{"compound": "monoclinic silver zinc silicide (Ag₂ZnSi₂)", "space_group": "C2/m, No. 12", "method": "DFT (PBEsol)", "density of states N(E) averaged over approximately EF ± 0.2 eV [states/eV per atom]": 0.320}
{"compound": "rhombohedral Ga₅Al₂As₄Sb₃", "space_group": "R3m, No. 160", "method": "OFR2", "remark": "doubtful: it includes the strain energy of another functional's geometry", "formation energy from the elements [eV per atom]": -0.3}